First-principles data

polar o-Hf₀.₅Zr₀.₅O₂ with 6.25% of the cations replaced by Er and 1.56% of the O sites left vacant as compensation, (001) layer under equibiaxial strain of 0%, one Hf₁₅Zr₁₅Er₂O₆₃ special quasi-random cell, domain-wall-free switching with interchange of spacer and polar sublayers
functional: r2SCAN+rVV10
remark: 4f levels left out
V‡ per cation site: 33.86 Å^3
calculated VBM–CBM gap (at the transition state): 4.13 eV